DFT results

- CuHg2AlS4 (I-42m): DFT-r2SCAN density 5.88 g/cm³, energy above competing phases 32 meV/atom, cohesive energy 3.10 eV/atom
- Zn3MgY2 (P-3m1): DFT-r2SCAN density 5.30 g/cm³, energy above competing phases 31 meV/atom, cohesive energy 2.75 eV/atom, states at Fermi level 0.63 per eV per atom
- ZrO2 (P21/m): DFT-r2SCAN density 5.77 g/cm³, energy above competing phases 20 meV/atom, cohesive energy 7.51 eV/atom; vs experimental value: ZrO2 (baddeleyite, P21/c): density 5.89 g/cm³; ZrO2 (phase not stated): cohesive energy 7.7 eV per atom (heat of atomization, solid oxide)
- weberite-type U2Ba2O7: r2SCAN+U density 7.50 g/cm³, energy above competing phases -84 meV/atom
- RbScSe2O6 (R-3): DFT-r2SCAN density 3.88 g/cm³, cohesive energy 4.49 eV/atom
- DyKS2 (R-3m): DFT-r2SCAN density 4.28 g/cm³, energy above competing phases -209 meV/atom
- SnBeTl2Te4 (I-42m): r2SCAN+rVV10 density 7.08 g/cm³, energy above competing phases 28 meV/atom, cohesive energy 3.08 eV/atom
- CoNi2Se4 (Cm): r2SCAN+rVV10 density 7.07 g/cm³, energy above competing phases 51 meV/atom, cohesive energy 4.00 eV/atom, states at Fermi level 0.42 per eV per atom
- UHf4C5 (R-3m): DFT-r2SCAN density 12.88 g/cm³, energy above competing phases 10 meV/atom, cohesive energy 7.81 eV/atom, states at Fermi level 0.24 per eV per atom
- LiMn6O12 (P1): DFT-r2SCAN density 4.28 g/cm³, energy above competing phases 70 meV/atom, cohesive energy 4.89 eV/atom
- SrTiTeO6 (P312): DFT-r2SCAN density 4.76 g/cm³, energy above competing phases -39 meV/atom, cohesive energy 5.32 eV/atom
- NaLu2F7 (Cmm2): DFT-r2SCAN density 5.05 g/cm³, energy above competing phases 55 meV/atom, cohesive energy 5.66 eV/atom
- double perovskite IrCaBa2O6: DFT-r2SCAN density 6.83 g/cm³, energy above competing phases -96 meV/atom, cohesive energy 5.43 eV/atom
- Cu3Zr4 (I4/mmm): DFT-r2SCAN density 7.23 g/cm³, energy above competing phases 38 meV/atom, cohesive energy 5.03 eV/atom, states at Fermi level 0.68 per eV per atom
- Sc6Zr2N (C2/c): DFT-r2SCAN density 3.97 g/cm³, energy above competing phases 57 meV/atom, cohesive energy 4.92 eV/atom, states at Fermi level 0.73 per eV per atom
- Ca2O2F2 (C2/m): DFT-r2SCAN density 3.18 g/cm³, energy above competing phases 5 meV/atom, cohesive energy 5.13 eV/atom